Calculated properties

amorphous indium gallium zinc oxide with an atomic ratio of In:Ga:Zn = 2:1:1, Ga atom (bonded to 4 O; 3.66 Å from the defect) at an O vacancy holding one H (charge +1; as H on metal; the missing O was bonded to 1 In, 1 Ga and 1 Zn; nearest metals Zn at 1.7 Å, In at 2.1 Å, Ga at 2.5 Å, Ga at 3.0 Å and Zn at 3.6 Å) / r²SCAN (remark: such values missed their lab check; a learned potential made the glass; includes a lasting rearrangement of the glass) / ⁷¹Ga quadrupolar coupling constant C_Q: -18.5 MHz / quadrupolar asymmetry: 0.88
the reaction cyclo[CH(SiH)CHCHCHCH]* → cyclo[CH(Si)CHCHCHCH]* + H* on Si-terminated NiSi2(111) / harmonic transition-state theory on r2SCAN+rVV10//rev-vdW-DF2 (remark: the same calculation in rev-vdW-DF2 missed its lab check on barriers) / base-10 logarithm of the forward reaction rate constant in s⁻¹ at 200 °C: 4.8 / base-10 logarithm of the forward reaction rate constant in s⁻¹ at 300 °C: 6.3 / base-10 logarithm of the forward reaction rate constant in s⁻¹ at 400 °C: 7.3 / base-10 logarithm of the per-site reverse rate constant in s⁻¹ at 300 °C and unit coverages: 7.0
the gas-phase ion-pair formation e⁻ + MoF(OH) → Mo(OH)⁺ + F⁻ + e⁻ / B2GP-PLYP-D3(BJ)//ωB97X-D3(BJ) (remark: not checked against measurements) / 0 K thermochemical threshold energy: 9.53 eV
gas-phase dissociation HfCp(NMe2)⁻ → HfCp⁻ + NMe2 / ωB97M-V//ωB97X-D3(BJ) (remark: not checked against measurements) / energy change on dissociation at 0 K: 3.89 eV
gallium-doped ZrO2 in the polar Pca2_1 phase, Ga on 6.25% of cation sites with compensating V_O on 1.56% of O sites, no applied stress, Zr30Ga2O63 quasirandom supercell (one configuration), homogeneous reversal via polar-spacer layer interchange / PBEsol (remark: the same calculation in r2SCAN+rVV10 missed its lab check; real films switch at far lower fields) / forward-switching intrinsic Ec, from the steepest gradient of the energy–polarization path: 6.2 MV/cm / intrinsic Ec from the steepest slope of the path (backward): 3.5 MV/cm
amorphous indium gallium zinc oxide with an atomic ratio of In:Ga:Zn = 5:1:3, O atom (bonded to 3 In and 1 Ga; 3.95 Å from the defect) at interstitial H (charge -1; as a hydroxyl; nearest metals Ga at 2.4 Å, Ga at 2.6 Å, Zn at 2.6 Å, In at 2.7 Å and In at 2.8 Å) / LAK on r2SCAN geometries (remark: such values missed their lab check; a learned potential made the glass; it may ionize in a larger cell; metals trap two of the electrons, and in HSE06 such forms are almost never as stable as charge +1; includes a lasting rearrangement of the glass) / ¹⁷O quadrupole coupling C_Q (eQV_zz/h): 2.11 MHz
amorphous InGaZnO4 (cooled at 3 K/ps), O atom (bonded to 1 In, 2 Ga and 1 Zn; to 2 Ga and 1 Zn without the defect; 3.97 Å from the defect) at interstitial H (charge -1; as a hydroxyl; nearest metals Ga at 2.3 Å, Zn at 2.5 Å, Zn at 2.6 Å, In at 3.0 Å and Zn at 3.1 Å) / LAK on r2SCAN geometries (remark: such values missed their lab check; a learned potential made the glass; it may ionize in a larger cell; metals trap two of the electrons, and in HSE06 such forms are almost never as stable as charge +1) / ¹⁷O quadrupole coupling C_Q (eQV_zz/h): -2.78 MHz
bare Rh(111) surface, Se atom (bonded to 3 Rh of the surface) of reacted H2Se (split into Se (on Rh) and 2 × H (on Rh)), at a coverage of 1.01/nm² / RPBE ΔSCF on r2SCAN+rVV10 geometries (remark: not checked against measurements; other products may be lower) / ΔEB(Se 3d5/2) relative to Se bound to 2 H in H2Se(g), with the adsorbate-free work function φ added to the Fermi-referenced EB: -3.31 eV
a-SiO2 (4.1 OH/nm²), reaction O-H* + HfCp2Me2 → O-Hf(C5H5)2Me* + CH4 (HfCp2Me2 = bis(cyclopentadienyl)dimethylhafnium) at a full inhibitor layer of trimethoxy(propyl)silane (bound by Si(nPr)(OMe)3 + H* → SiC5H13O2* + CH4O; 2.8 per nm²), 1.45 nm² surface unit cell, gas-phase pressure of 10 Pa / transition-state theory on ωB97M-V//r2SCAN+rVV10 (remark: not checked against measurements; from a constrained structure, not a true saddle; one patch of a glass that a learned potential made; the slab has a lower form; with estimated vibrations) / common logarithm of the forward reaction rate coefficient (per second, from the adsorbed state) at 250 °C: -28.2
S at the Σ9 (221)[1-10] symmetric tilt boundary in body-centred cubic Mo, replacing Mo, 1.12 solute atoms per nm² / r2SCAN + Landauer transport (remark: this method missed its lab check on pure metals' clean boundaries; may not be converged) / added area-specific resistance vs. the undoped boundary: 0.008 fΩ m² / specific resistance (resistance × area): 0.901 fΩ m² / mean electron reflectance: 51.9 % / areal Landauer conductance: 0.5757 ×10¹⁵ S/m²
model native oxide of Mo: a-MoO3, 4.1 OH nm⁻², inhibitor layer of butylphosphonic acid (bound by BuPO3H2 + OH* → PC4H10O3* + H2O), A = 1.46 nm² per cell / r2SCAN+rVV10 (remark: this method missed its lab check on layers' densities and losses; one patch of a glass that a learned potential made; sensitive to the site; some protons have moved) / mean reaction energy of the molecules added between 0 and 0.7 per nm²: -0.97 eV / mean reaction energy of the molecules added between 0.7 and 1.4 per nm²: -0.80 eV / mean reaction energy of the molecules added between 1.4 and 2 per nm²: -1.12 eV / mean reaction energy of the molecules added between 2 and 2.7 per nm²: -0.22 eV / mean reaction energy of the molecules added between 2.7 and 3.4 per nm²: -0.87 eV
isolated P⁰–Mn⁰ atom pair, lowest state identified, spin-unrestricted SCF / scalar-relativistic PBE0 (remark: unlike r2SCAN's) / net number of unpaired spins at a separation of 1 Å: 2 / net number of unpaired spins at a separation of 1.2 Å: 4 / net number of unpaired spins at a separation of 1.5 Å: 2 / net number of unpaired spins at a separation of 1.6 Å: 2
wurtzite AlN doped with Si (6.25% of cation sites), charge-compensated by cation vacancies (2.08% of cation sites), (0001) film, εxx = εyy = 0%, single SQS cell (Al44Si3N48), single ferroelectric domain / r²SCAN (remark: the same calculation in r2SCAN+rVV10 missed its lab check) / effective d33 of a film clamped by its substrate, along the film normal: 3.92 pm/V
monoclinic ZrO2, La_{Zr} defect / DD-RSH-CAM (remark: this method missed its lab check) / q_max (stable charge states): 1 e / lowest stable defect charge state: -1 e
SiMe4 adsorbed on Si(110), with one H on each top Si atom, molecular adsorbate, areal density 0.80 nm⁻² / HSE06-D3//r2SCAN+rVV10 (remark: not checked against measurements) / adsorption energy, negative when adsorption is favourable: -0.37 eV
NO adsorbed on hydroxylated m-HfO2(-111), 2.3 terminal + 2.3 bridging OH nm⁻², molecular adsorbate, areal density 0.76 nm⁻² / HSE06-D3//r2SCAN+rVV10 (remark: not checked against measurements) / adsorption energy, negative when adsorption is favourable: -0.44 eV
amorphous Ga2O3, nearest metal to an H on metal at an O vacancy holding one H (charge +1) / r²SCAN (remark: such values missed their lab check; a learned potential made the glass; some sites include a lasting rearrangement of the glass) / magnitude of the ⁷¹Ga quadrupole coupling constant C_Q, averaged over 12 sites where the metal is Ga: 19.7 MHz / minimum magnitude of C_Q(⁷¹Ga) over 12 such Ga sites: 6.6 MHz / max abs(C_Q) of ⁷¹Ga for 12 sites with Ga as that atom: 30.6 MHz / 1σ dispersion of the absolute quadrupole coupling constant C_Q of gallium-71 over 12 sites occupied by gallium: 7.2 MHz / size of the quadrupole coupling C_Q of ⁷¹Ga (mean over the 5 sites where it's bonded to 3 O and 1 H): 21.2 MHz / size of the quadrupole coupling C_Q of ⁷¹Ga (mean over the 7 sites where it's bonded to 4 O and 1 H): 18.7 MHz
tetragonal (P42/nmc) Hf0.5Zr0.5O2 with Er on 6.25% of the cation sites and compensating vacancies on 1.56% of the O sites, clamped to the polar phase's (111) plane at 0% biaxial strain, in its own lowest orientation, one quasi-random Hf15Zr15Er2O63 cell / LDA (remark: the same calculation in r2SCAN+rVV10 missed its lab check) / orientationally averaged static dielectric constant, clamped cell: 39.1 / static permittivity normal to the film at fixed strain, with its fourfold axis at about 55° to the film's normal: 37.4 / smallest principal static relative permittivity, strain-clamped: 22.1 / intermediate principal static κ at fixed strain: 44.0 / maximum principal static dielectric constant, strain-clamped: 51.2
formation of [NbO(H3SiO4)(OH)3(H2O)]⁻ and H2O from [NbO(OH)4(H2O)]⁻ and H4SiO4 in aqueous media, ligand, in any protonation state: silicate / ωB97M-V/SMD//B3LYP-D4 with 12 explicit outer waters (remark: not checked against measurements, and ωB97M-V/SMD's mean absolute error on binding constants is 1.8 log units) / log K at 25 °C: 1.8 / standard Gibbs free energy of reaction at 25 °C: -10.0 kJ/mol
ordered Hf0.5Zr0.5O2 (Cmmm), H_{i} defect, under the most favourable growth conditions for the dopant, Δμ_H = -0.71 eV relative to the elemental phase / r2SCAN with HSE06 band edges (remark: a lower state may be missing; not checked against measurements) / defect formation energy ΔHD,q (q = +1, EF = EV): -1.99 eV / defect formation energy ΔHD,q (q = -1, EF = EV): 5.95 eV / E_form (EF at midgap): 0.66 eV
pristine Cu(111) compared to a-HfO2 with a surface OH density of 6.7 per nm², initial uptake of HfCl4 after the inhibitor bis(dimethylamino)dimethylsilane (100 Pa; a full layer wherever it stays), precursor partial pressure 10 Pa / transition-state theory on r2SCAN+rVV10 (no better than guessing on published processes) (remark: this method missed its lab check on sticking probabilities; first steps on ideal surfaces, not a film's selectivity; one patch of a glass that a learned potential made; the limits are for a further step that takes 1 s or no time; this approach missed its lab check on selectivity; uptake on HfO2 may be too high) / lower bound on log10(r_uptake on Cu(111) / r_uptake on HfO2) at 150 °C: -3.0 / lower bound on log10(r_uptake on Cu(111) / r_uptake on HfO2) at 250 °C: -5.5 / lower bound on log10(r_uptake on Cu(111) / r_uptake on HfO2) at 350 °C: -7.1 / maximum log10 ratio of uptake rates, Cu(111) over HfO2, at 150 °C (upper bound): 0.0 / maximum log10 ratio of uptake rates, Cu(111) over HfO2, at 250 °C (upper bound): 0.0 / maximum log10 ratio of uptake rates, Cu(111) over HfO2, at 350 °C (upper bound): 0.1
outdiffusion of atomic carbon at the aluminum/rhodium-terminated RhAl(110) surface, areal density 1.3 C atoms/nm², from the strongest binding site no more than 2.15 Å below the surface to the strongest one on it / BEEF-vdW on rescaled rev-vdW-DF2 geometries (remark: not checked against measurements; a lower route may have been missed) / overall activation barrier Ea (not ZPE-corrected): 0.23 eV
Ru(0001), with a quarter layer of O in hcp hollows (2×2), C atom (bonded to 3 H and Si; one of 3 alike) of intact adsorbed SiMe3F, coverage 0.99 per nm² / r2SCAN ΔSCF on r2SCAN+rVV10 geometries (remark: not checked against measurements; the hole is probably overscreened in this small cell) / core-level C 1s binding-energy shift (relative to C bonded to 3 H and Si in gaseous SiMe3F, after adding the adsorbate-free surface's work function): -0.56 eV / final-state (screening) part of the C 1s shift (relative to C bonded to 3 H and Si in gaseous SiMe3F, after adding the adsorbate-free surface's work function): -1.47 eV
Rh2Si (Pnma), (102) surface, outer planes as cut: Si/Si2/Si/Rh at depths of 0.0/0.2/0.4/0.6 Å, axes: 5.5 × 3.9 × 7.4 Å / RPBE//rev-vdW-DF2 (remark: not checked against measurements) / surface energy per unit area (at mid-range chemical potentials): 1.87 J/m²